{"compound": "CsSbO2", "space_group": "#15", "method": "DFT-PBEsol", "bulk modulus B0 [GPa]": 24}
{"compound": "SnGe4Si", "space_group": "Imm2", "system": "at 3 GPa", "method": "HISS", "calculated electronic band gap [eV]": 0.9}
{"compound": "GaAl3N4", "space_group": "P-4m2", "system": "-2.4% biaxial strain in the (001) plane", "method": "DFT-r2SCAN", "unit cell dimension a [Å]": 3.040, "lattice constant c [Å]": 9.005, "D_calc [g/cm³]": 4.124, "mean nearest-neighbor separation [Å]": 1.883, "smallest first-neighbour distance of aluminum [Å]": 1.873, "maximum distance from Al to its first-shell neighbors [Å]": 1.882}
{"compound": "NaBiTe2", "space_group": "#166", "method": "DFT-r2SCAN", "static dielectric constant": 46}